## WTaMo₄ (Cmmm)
PET-MAD-S 1.6 (machine-learned potential) results
isotropic shear modulus μ (Hill approximation): 96.19 GPa
aggregate Young's modulus Y (VRH): 247.8 GPa
ν (Hill average): 0.288
isotropic aggregate VP: 5.012 km/s
transverse acoustic velocity vT in polycrystalline form: 2.735 km/s
Debye temperature (elastic): 359.6 K

## TiWCu (P4/nmm)
EAM (force field) results
isotropic shear modulus μ (Hill approximation): 72.08 GPa
aggregate Young's modulus Y (VRH): 185.7 GPa
C11: 225.0 GPa
C12: 111.9 GPa
C13: 114.5 GPa
C33: 187.1 GPa

## BaNiCu (P-6m2)
PET-OMat-S (machine-learned potential) results
isotropic shear modulus μ (Hill approximation): 23.60 GPa
aggregate Young's modulus Y (VRH): 60.90 GPa
C11: 85.88 GPa
C12: 42.05 GPa
C13: 25.77 GPa
C33: 79.21 GPa

## Ag₂TiCl₆ (R-3)
DFT (PBEsol) results
isotropic shear modulus μ (Hill approximation): 6.98 GPa
aggregate Young's modulus Y (VRH): 18.52 GPa
C11: 24.28 GPa
C12: 13.86 GPa
C13: 11.75 GPa

## BeCdZnTe2Se (C2)
PET-OMat-S+D3(BJ) (machine-learned potential) results
isotropic shear modulus μ (Hill approximation): 22.77 GPa
aggregate Young's modulus Y (VRH): 59.76 GPa
ν (Hill average): 0.312
isotropic aggregate VP: 3.871 km/s
transverse acoustic velocity vT in polycrystalline form: 2.023 km/s
Debye temperature (elastic): 227.7 K

## ScCo₃B (Pm-3m)
MACE-MPA-0 (machine-learned potential) results
isotropic shear modulus μ (Hill approximation): 82.71 GPa
aggregate Young's modulus Y (VRH): 213.9 GPa
C11: 331.0 GPa
C12: 93.36 GPa
C44: 64.66 GPa
ν (Hill average): 0.293

## RhCu₇ (Fm-3m)
PET-OMat-S (machine-learned potential) results
isotropic shear modulus μ (Hill approximation): 52.89 GPa
aggregate Young's modulus Y (VRH): 142.4 GPa
C11: 189.2 GPa
C12: 137.5 GPa
C44: 85.03 GPa
ν (Hill average): 0.347

## Zr₂RuZn (P4/mmm)
PET-MAD-S 1.6 (machine-learned potential) results
isotropic shear modulus μ (Hill approximation): 30.24 GPa
aggregate Young's modulus Y (VRH): 83.56 GPa
C11: 165.3 GPa
C12: 89.00 GPa
C13: 103.9 GPa
C33: 135.7 GPa

## Li2AlInSeS3 (P1)
DFT (PBEsol) results
isotropic shear modulus μ (Hill approximation): 17.74 GPa
aggregate Young's modulus Y (VRH): 46.55 GPa
highest Γ-point phonon frequency of the simulation cell: 426.7 cm-1
mixing energy relative to Li₂Al₂SeS₃ and Li₂In₂SeS₃ in the C2 structure: -0.838 meV atom⁻¹
ν (Hill average): 0.312
isotropic aggregate VP: 4.534 km/s

## AlGa₄Sb₂As₃ (Cm)
DFT (PBEsol) results
isotropic shear modulus μ (Hill approximation): 36.87 GPa
aggregate Young's modulus Y (VRH): 92.18 GPa
highest Γ-point phonon frequency of the simulation cell: 347.6 cm-1
mixing energy relative to Al₅Sb₂As₃ and Ga₅Sb₂As₃ in the Cm structure: -2.005 meV atom⁻¹
ν (Hill average): 0.250
Vickers hardness (empirical model): 5.567 GPa

## Li₂HOCl (P4mm)
rVV10 results
isotropic shear modulus μ (Hill approximation): 15.50 GPa
aggregate Young's modulus Y (VRH): 39.91 GPa
C11: 61.28 GPa
C12: 47.88 GPa
C13: 23.10 GPa

## Ga₄AlAsBi₄ (R3m)
PET-OMAD-S (machine-learned potential) results
isotropic shear modulus μ (Hill approximation): 19.64 GPa
aggregate Young's modulus Y (VRH): 51.17 GPa
C11: 71.54 GPa
C12: 30.78 GPa
C13: 24.67 GPa
C33: 85.17 GPa